H at an interstitial site in amorphous In-Hf-Zn oxide (In:Hf:Zn = 3:1:2 at. ratio), simulation cell of 145 atoms, sample ID 1 by r2SCAN + transition-state theory (remark: a learned potential made the glass; the activation energy is too high, to judge by measurements on In-Ga-Zn oxides) -> log10 of the effective defect diffusivity in cm²/s at 100 °C, Fermi level at the conduction band minimum, including trapping at charge -1 -16.6, log10 of the effective defect diffusivity in cm²/s at 200 °C, Fermi level at the conduction band minimum, including trapping at charge -1 -13.5, log10 of the effective defect diffusivity in cm²/s at 300 °C, Fermi level at the conduction band minimum, including trapping at charge -1 -11.5, log10 of the effective defect diffusivity in cm²/s at 400 °C, Fermi level at the conduction band minimum, including trapping at charge -1 -10.1
H at an interstitial site in amorphous In-Ga-Mg oxide (In:Ga:Mg = 1:1:1 at. ratio), simulation cell of 154 atoms, sample ID 6 by DD-PBE0 + transition-state theory with r2SCAN prefactors (remark: a learned potential made the glass; the activation energy is too high, to judge by measurements on In-Ga-Zn oxides) -> common logarithm of the defect's diffusion coefficient in cm² s⁻¹, charge state +1, 100 °C -17.8, common logarithm of the defect's diffusion coefficient in cm² s⁻¹, charge state +1, 200 °C -14.2, common logarithm of the defect's diffusion coefficient in cm² s⁻¹, charge state +1, 300 °C -12.0, common logarithm of the defect's diffusion coefficient in cm² s⁻¹, charge state +1, 400 °C -10.4
H at an interstitial site in amorphous In-Ga-Sn oxide (In:Ga:Sn = 4:1:1 at. ratio), simulation cell of 155 atoms, sample ID 4 by r2SCAN + transition-state theory (remark: a learned potential made the glass; the activation energy is too high, to judge by measurements on In-Ga-Zn oxides) -> common logarithm of the defect's diffusion coefficient in cm² s⁻¹, charge state +1, 100 °C -19.1, common logarithm of the defect's diffusion coefficient in cm² s⁻¹, charge state +1, 200 °C -15.4, common logarithm of the defect's diffusion coefficient in cm² s⁻¹, charge state +1, 300 °C -12.9, common logarithm of the defect's diffusion coefficient in cm² s⁻¹, charge state +1, 400 °C -11.2
a-In-Ti-O (In:Ti = 5:1) containing an H_i defect, simulation cell of 155 atoms, sample ID 1 by r2SCAN + transition-state theory (remark: a learned potential made the glass; the activation energy is too high, to judge by measurements on In-Ga-Zn oxides) -> common logarithm of the defect's diffusion coefficient in cm² s⁻¹, charge state +1, 100 °C -18.3, common logarithm of the defect's diffusion coefficient in cm² s⁻¹, charge state +1, 200 °C -14.6, common logarithm of the defect's diffusion coefficient in cm² s⁻¹, charge state +1, 300 °C -12.2, common logarithm of the defect's diffusion coefficient in cm² s⁻¹, charge state +1, 400 °C -10.6